Computed values

Within r2SCAN, a pair made of a zinc atom occupying a gallium lattice site and a hydrogen interstitial defect in zinc-blende GaP (F-43m) (in its lowest form at each charge) (remark: the pair may not be bound; not checked against measurements) is found to have a lowest eigenvalue of the elastic dipole tensor in charge state -2, with the Fermi level at the VBM (positive for lattice expansion) of 0.0 eV, a middle eigenvalue of the elastic dipole tensor, charge state -2, EF at the valence band maximum (positive for lattice expansion) of 1.9 eV and a most positive principal value of the elastic dipole tensor for charge state -2, Fermi level pinned at the VBM (positive for an expansive defect) of 2.1 eV.
Within r2SCAN, a pair made of a substitutional sulfur dopant and a chlorine interstitial defect in Si-I (in its lowest form at each charge) is found to have a lowest eigenvalue of the elastic dipole tensor in charge state +1, with the Fermi level at the VBM (positive for lattice expansion) of 0.5 eV, a middle eigenvalue of the elastic dipole tensor, charge state +1, EF at the valence band maximum (positive for lattice expansion) of 0.5 eV and a most positive principal value of the elastic dipole tensor for charge state +1, Fermi level pinned at the VBM (positive for an expansive defect) of 32.3 eV.
Within r2SCAN, a pair made of a lanthanum atom occupying an aluminum lattice site and an aluminum-site vacancy in B3 AlAs (in the lowest form on its migration path) (remark: not checked against measurements) is found to have a lowest eigenvalue of the elastic dipole tensor in charge state -3, with the Fermi level at the VBM (positive for lattice expansion) of -3.6 eV, a middle eigenvalue of the elastic dipole tensor, charge state -3, EF at the valence band maximum (positive for lattice expansion) of 9.2 eV and a most positive principal value of the elastic dipole tensor for charge state -3, Fermi level pinned at the VBM (positive for an expansive defect) of 10.8 eV.
Within HSE06, a pair made of a boron atom occupying a gallium lattice site and a gallium-on-arsenic antisite in cubic GaAs (in its lowest form at each charge) (remark: the spin is unsure) is found to have a lowest principal value of the force dipole tensor at defect charge q = 0 (positive when it dilates the crystal) of -10.5 eV, an intermediate eigenvalue of the elastic dipole tensor in charge state 0 (positive for lattice expansion) of -4.6 eV and a largest principal value of the elastic dipole tensor in charge state 0 (positive for lattice expansion) of -2.4 eV.